Computed values

crystal & space group & case & method & work function [eV] \\
\hline
VW & Fd-3m & (221)-oriented surface & PBEsol & 4.33 \\
Ta2Ru4SnGe & P-3m1 & (10-11)-oriented surface & r2SCAN & 4.35 \\
Sc3SbSe2 & C2/c & (131)-oriented surface & r2SCAN & 3.38 \\
Ti2O & Pnnm & (120) surface & r2SCAN & 3.83 \\
B33 ZrAl & - & (010)-oriented surface & r2SCAN & 3.14 \\
YTaN2 & P63/mmc & (10-12)-oriented surface & r2SCAN & 3.41 \\
Sc2ON & I41/amd & (101) surface & r2SCAN & 2.39 \\
NiPt3Si & Pmma & (001) surface & r2SCAN & 5.48 \\